Simulation summary

crystal & symmetry & case & method & result \\
\hline
rutile SnO₂ & P4₂/mnm & neutral interstitial H, in the oxygen-rich limit, using a cell of 24 atoms & GGA-PBEsol & defect formation energy 0.44 eV \\
LiF2H & R-3m & neutral F vacancy, under -2% of biaxial strain in the (0001) plane (on the ordered crystal's own axes), 32-atom cell & PBE0@PBE & calculated E_LUMO − E_HOMO 4.897 eV; net spin magnetic moment per cell 1 μ_B; largest local magnetic moment (spin contribution) 0.217 μ_B \\